Within DFT (r2SCAN), CsCrTeO6 [P312] (at 5 GPa) is found to have a largest spin moment on one atom of 1.171 μB.
Within DFT-LDA, CrLaCl2F4 [#139] is found to have a largest spin moment on one atom of 2.639 μB, a magnetocrystalline anisotropy (positive for an easy axis) of 0.005 meV/atom, a magnetocrystalline anisotropy per volume (positive for an easy axis) of 0.034 MJ/m³ and an orbital moment of the most magnetic element of -0.053 μB.
Within DFT (r2SCAN), NdKSe2 [#166] (remark: not the ground state; doubtful: the cell isn't fully relaxed) is found to have a largest spin moment on one atom of 2.756 μB.
Within HSEsol, rutile VO2 is found to have a largest spin moment on one atom of 1.024 μB.
Within r2SCAN+rVV10, Mn2GeBr6 [#163] is found to have a largest spin moment on one atom of 4.510 μB and an energy relative to the P-31m order with 67% unlike pairs of -0.235 meV/atom.
Within HSE03, LaScRu2O6 [R3] is found to have a largest spin moment on one atom of 0.846 μB.
V2OF5 [C2] (-1.2% biaxial strain in the (001) plane) was studied in DFT (PBEsol) (remark: doubtful: differences from other cells or methods may come from unequal k-meshes, smearings or other settings), where its largest spin moment on one atom equals 1.091 μB.
Within hybrid DFT (HSE06), Mn6S3SeTe2 [Cm] (on the lattice of Zn6S3SeTe2) (remark: doubtful: the cells may differ in a second way, such as a distortion that only some of them made, so their differences needn't come from the stated change) is found to have a largest spin moment on one atom of 4.489 μB.
Within LDA (VWN), PdFe2Te4 [C2/m] (spins up-up-down-down) is found to have a largest spin moment on one atom of 0.891 μB and an energy relative to the parallel start of 23.10 meV per Fe atom.
Within r2SCAN+SOC, NbErBa2O6 [#225] is found to have a largest spin moment on one atom of 2.840 μB and a largest orbital moment on one atom, in size of 2.751 μB.
NiRhF6 [R-3] was studied in hybrid DFT (HSE06), where its largest spin moment on one atom equals 1.789 μB.
Within TASK, TaNi2ScO6 [#146] is found to have a largest spin moment on one atom of 1.645 μB.
Within DFT (PBEsol), CoB2SnO6 [R-3] is found to have a largest spin moment on one atom of 2.605 μB.
hexagonal Gd2O3 (shear strain of +5.4% between the [11-20] and [1-100] directions) was studied in HLE17, where its largest spin moment on one atom equals 6.646 μB.
Within DFT (PBEsol), Cr2Sr3O8 [#166] (uniaxial [0001] strain of +1.5%) (remark: doubtful: differences from other cells or methods may come from unequal k-meshes, smearings or other settings) is found to have a largest spin moment on one atom of 0.721 μB.
VMg2O3 [#71] was studied in hybrid DFT (HSE06), where its largest spin moment on one atom equals 2.583 μB.
MnPbBaO4 [#107] was studied in PBEsol+U, where its largest spin moment on one atom equals 3.011 μB.
Within r2SCAN+rVV10, CrInCs2Br6 [#225] (remark: not the ground state) is found to have a largest spin moment on one atom of 3.088 μB.
Cs3CrO8 [I-42m] was studied in DFT (r2SCAN), where its largest spin moment on one atom equals 1.316 μB and its median energy of the optical transitions equals 9.409 eV.
Within hybrid DFT (HSE06), MgCrF5 [C2/c] (spins up-up-down-down) is found to have a largest spin moment on one atom of 2.851 μB and an energy relative to the parallel start of 0.143 meV per Cr atom.
Within hybrid DFT (HSE06), MnN2Se2 [P-3m1] (+1.5% biaxial strain in the (0001) plane) is found to have a largest spin moment on one atom of 3.712 μB.
Within DFT-LDA, Mn2CrGaO6 [R3] is found to have a largest spin moment on one atom of 3.677 μB.
AlCr2YO6 [#146] (R3 ordering, 12% unlike pairs) was studied in TM (remark: not the ground state), where its largest spin moment on one atom equals 2.836 μB.
Within PBEsol+SOC, Ba2NiN2 [I4/mmm] is found to have a largest spin moment on one atom of 0.900 μB and a largest orbital moment on one atom, in size of 0.019 μB.
Within r2SCAN+rVV10, Sr2FeCuO4 [C2/m] (at 4.5 GPa) is found to have a largest spin moment on one atom of 2.595 μB.
Within hybrid DFT (HSE06), GaFeO4 [#14] (same cell size and shape as RuGaO4) is found to have a largest spin moment on one atom of 3.092 μB.
Within B1WC, MnCs2F6 [#164] (biaxially strained by +1% in the (0001) plane) is found to have a largest spin moment on one atom of 2.816 μB.
IrBa3O6 [#12] (biaxially strained by -1.2% in the (010) plane) was studied in PBEsol+SOC, where its largest spin moment on one atom equals 1.193 μB and its largest orbital moment on one atom, in size equals 0.113 μB.
Within LDA (VWN), RuPt6Ni [P4/mmm] (on the lattice of RuIr6Ni) (remark: doubtful) is found to have a largest spin moment on one atom of 0.000 μB.
Within HSE12, Ni4Mo3WO16 [C2] is found to have a largest spin moment on one atom of 1.749 μB.
MoCuO4 [#63] was studied in HLE16, where its largest spin moment on one atom equals 0.496 μB.
Within LAK, a two-dimensional (2D) nanosheet of CrOCl (uniaxially strained in-plane by +0.5%, normal to a shortest lattice vector) is found to have a largest spin moment on one atom of 2.911 μB.